Within HSE06 + transition-state theory with a kT/h prefactor, three-coordinated Ge defect (2 × Ge, 1 × O neighbors) near the interface of Ge(001) with GeO₂ (0.9 Å into the Ge from interface 1, total charge 0, reaction: Ge-H + HF → Ge-F + H2) (remark: one path at one site in one model; not checked against measurements) is found to have a log10 of the zero-point-corrected forward rate per second (at 125 °C) of -8.0, a log10 of the zero-point-corrected forward rate per second (at 400 °C) of 0.8, a log10 of the zero-point-corrected reverse rate per second (at 125 °C) of -8.8 and a log10 of the zero-point-corrected reverse rate per second (at 400 °C) of 0.3.
Within HISS + transition-state theory with a kT/h prefactor, a Ga dangling bond (backed by two As and one O) near the interface of Al2O3 on Ga-terminated GaAs(001) (0.8 Å into the GaAs from interface 1, the upper cation-terminated (001) face of GaAs against Al2O3, total charge 0, reaction: Ga-H → H in one of that atom's back bonds) (remark: one path at one site in one model; not checked against measurements) is found to have a log10 of the zero-point-corrected forward rate per second (at 125 °C) of -13.0, a log10 of the zero-point-corrected forward rate per second (at 400 °C) of -2.2, a log10 of the zero-point-corrected reverse rate per second (at 125 °C) of 8.7 and a log10 of the zero-point-corrected reverse rate per second (at 400 °C) of 10.6.
an O vacancy near the interface of amorphous Al2O3 on amorphous In3GaZn2O8 (0.4 Å into the amorphous In3GaZn2O8 from interface 1, total charge 0, reaction: the O vacancy + H2 → 2 H on its cations) was studied in r2SCAN + transition-state theory with a kT/h prefactor (remark: one path at one site in one model; not checked against measurements), where its log10 of the zero-point-corrected forward rate per second (at 125 °C) equals 5.0, its log10 of the zero-point-corrected forward rate per second (at 400 °C) equals 8.5, its log10 of the zero-point-corrected reverse rate per second (at 125 °C) equals -2.1 and its log10 of the zero-point-corrected reverse rate per second (at 400 °C) equals 4.3.
Within r2SCAN+rVV10 + transition-state theory with a kT/h prefactor, a threefold-coordinated Si with two C and one N neighbours and an unpaired dangling bond, near the nitrided SiO₂/4H-SiC(112̄0) interface (0.6 Å into the 4H-SiC from interface 1, total charge 0, reaction: Si-H + H2O → Si-OH + H2) (remark: one path at one site in one model; not checked against measurements) is found to have a log10 of the zero-point-corrected forward rate per second (at 125 °C) of 1.7, a log10 of the zero-point-corrected forward rate per second (at 400 °C) of 6.5, a log10 of the zero-point-corrected reverse rate per second (at 125 °C) of -5.5 and a log10 of the zero-point-corrected reverse rate per second (at 400 °C) of 2.2.
Within r2SCAN + transition-state theory with a kT/h prefactor, a near-interface Si dangling bond backed by three N, Si₃N₄ on the polar faces of Al₀.₂₅Ga₀.₇₅N (1.0 Å into the amorphous Si3N4 from interface 2, the N face, (000-1), of Al0.25Ga0.75N against Si3N4, total charge 0, reaction: Si• + H2O → Si-OH + H) (remark: one path at one site in one model; the released atom ends up bonded, not free; not checked against measurements) is found to have a log10 of the zero-point-corrected forward rate per second (at 125 °C) of 1.1, a log10 of the zero-point-corrected forward rate per second (at 400 °C) of 6.2, a log10 of the zero-point-corrected reverse rate per second (at 125 °C) of 4.1 and a log10 of the zero-point-corrected reverse rate per second (at 400 °C) of 7.9.
Within RPBE + transition-state theory with a kT/h prefactor, a two-Si-backed N dangling-bond trap near the Si₃N₄-on-Si(001) interface (0.1 Å into the amorphous Si3N4 from interface 1, total charge 0, reaction: N-H → bare N + H in a nearby bond) (remark: one path at one site in one model; not checked against measurements) is found to have a log10 of the zero-point-corrected forward rate per second (at 125 °C) of -13.2, a log10 of the zero-point-corrected forward rate per second (at 400 °C) of -2.3, a log10 of the zero-point-corrected reverse rate per second (at 125 °C) of 6.8 and a log10 of the zero-point-corrected reverse rate per second (at 400 °C) of 9.5.
Within RPBE + transition-state theory with a kT/h prefactor, a regular Al-O bond near the interface of amorphous Al2O3 on amorphous InGa3Zn2O8 (1.9 Å into the amorphous Al2O3 from interface 1, total charge 0, reaction: Al-O + H2 → Al-H + H-O) (remark: one path at one site in one model; the bonds that change differ from those named; not checked against measurements) is found to have a log10 of the zero-point-corrected forward rate per second (at 125 °C) of 2.1 and a log10 of the zero-point-corrected forward rate per second (at 400 °C) of 6.8.
a Ga dangling bond (backed by three N) near the interface of SiO2 on the polar faces of Al0.25Ga0.75N (0.6 Å into the Al0.25Ga0.75N from interface 1, the metal face, (0001), of Al0.25Ga0.75N against SiO2, total charge 0, reaction: Ga• + H2 → Ga-H + H) was studied in LC-ωPBE + transition-state theory with a kT/h prefactor (remark: one path at one site in one model; the H2 is bound to the site; the released atom ends up bonded, not free; not checked against measurements), where its log10 of the zero-point-corrected forward rate per second (at 125 °C) equals -1.1, its log10 of the zero-point-corrected forward rate per second (at 400 °C) equals 4.8, its log10 of the zero-point-corrected reverse rate per second (at 125 °C) equals 0.0 and its log10 of the zero-point-corrected reverse rate per second (at 400 °C) equals 5.5.
an O vacancy near the interface of amorphous Al2O3 on bixbyite In2O3(001) (0.0 Å into the amorphous Al2O3 from interface 2, total charge +1, reaction: H in the O vacancy → the vacancy + H on a nearby anion) was studied in HSE06 + transition-state theory with a kT/h prefactor (remark: one path at one site in one model; not checked against measurements), where its log10 of the zero-point-corrected forward rate per second (at 125 °C) equals -10.7 and its log10 of the zero-point-corrected forward rate per second (at 400 °C) equals -0.8.
a dangling bond of Si3≡Si• type near the Si(001)/Si₂N₂O interface (1.0 Å into the Si from interface 2, total charge 0, reaction: Si-H → bare Si + H in a nearby bond) was studied in HISS + transition-state theory with a kT/h prefactor (remark: one path at one site in one model; the same calculation in HSE06 missed its lab check), where its log10 of the zero-point-corrected forward rate per second (at 125 °C) equals -20.4, its log10 of the zero-point-corrected forward rate per second (at 400 °C) equals -6.6, its log10 of the zero-point-corrected reverse rate per second (at 125 °C) equals 5.4 and its log10 of the zero-point-corrected reverse rate per second (at 400 °C) equals 8.7.
Within r2SCAN + transition-state theory with a kT/h prefactor, an O vacancy near the interface of Al2O3 on Al0.25Ga0.75N(0001) (4.8 Å into the amorphous Al2O3 from interface 1, the Ga face, (0001), of Al0.25Ga0.75N against Al2O3, total charge +1, reaction: H in the O vacancy → the vacancy + H on a nearby anion) (remark: one path at one site in one model; not checked against measurements) is found to have a log10 of the zero-point-corrected forward rate per second (at 125 °C) of -17.1, a log10 of the zero-point-corrected forward rate per second (at 400 °C) of -4.6, a log10 of the zero-point-corrected reverse rate per second (at 125 °C) of 7.2 and a log10 of the zero-point-corrected reverse rate per second (at 400 °C) of 9.8.
Within HSE06 + transition-state theory with a kT/h prefactor, a Si dangling bond (backed by three Si, a model of the Pb1 centre) near the interface of interface between SiO₂ and Si(001) (0.6 Å into the Si from interface 2, total charge 0, reaction: Si-H + H2O → Si-OH + H2) (remark: one path at one site in one model; not checked against measurements) is found to have a log10 of the zero-point-corrected forward rate per second (at 125 °C) of -3.6 and a log10 of the zero-point-corrected forward rate per second (at 400 °C) of 3.4.
Within HSE06 + transition-state theory with a kT/h prefactor, a dangling bond of O3≡Si• type near the SiO₂/Si₀.₇₅Ge₀.₂₅(001) interface (Si₀.₇₅Ge₀.₂₅ strained to Si) (3.6 Å into the amorphous SiO2 from interface 2, total charge 0, reaction: Si-H + H′2 → Si-H′ + HH′) (remark: one path at one site in one model; this method missed its lab check) is found to have a log10 of the zero-point-corrected forward rate per second (at 125 °C) of -16.5, a log10 of the zero-point-corrected forward rate per second (at 400 °C) of -4.3, a log10 of the zero-point-corrected reverse rate per second (at 125 °C) of -22.0 and a log10 of the zero-point-corrected reverse rate per second (at 400 °C) of -7.5.
Within HISS + transition-state theory with a kT/h prefactor, a dangling bond on an N atom bonded to two Si, near Si₃N₄/polar-GaN interfaces (3.3 Å into the amorphous Si3N4 from interface 2, the N face, (000-1), of GaN against Si3N4, total charge 0, reaction: N• + H2 → N-H + H) (remark: one path at one site in one model; the released atom ends up bonded, not free; more than one step, with one saddle converged; not checked against measurements) is found to have a log10 of the zero-point-corrected forward rate per second (at 125 °C) of 6.9 and a log10 of the zero-point-corrected forward rate per second (at 400 °C) of 9.6.
Within HSE06 + transition-state theory with a kT/h prefactor, a regular O atom near the interface of amorphous HfO2 on amorphous In2O3 (0.3 Å into the amorphous In2O3 from interface 2, total charge +1, reaction: O-H → H on another O, sought towards the channel's middle) (remark: one path at one site in one model; not checked against measurements) is found to have a log10 of the zero-point-corrected forward rate per second (at 125 °C) of 9.5, a log10 of the zero-point-corrected forward rate per second (at 400 °C) of 11.1, a log10 of the zero-point-corrected reverse rate per second (at 125 °C) of 7.1 and a log10 of the zero-point-corrected reverse rate per second (at 400 °C) of 9.7.
regular Hf-O bond near the a-HfO₂/a-InGa₃Zn₂O₈ interface (3.0 Å into the amorphous HfO2 from interface 1, total charge 0, reaction: Hf-O + H2 → Hf-H + H-O) was studied in RPBE + transition-state theory with a kT/h prefactor (remark: one path at one site in one model; the reactants have a lower arrangement; not checked against measurements), where its log10 of the zero-point-corrected forward rate per second (at 125 °C) equals 8.5 and its log10 of the zero-point-corrected forward rate per second (at 400 °C) equals 10.5.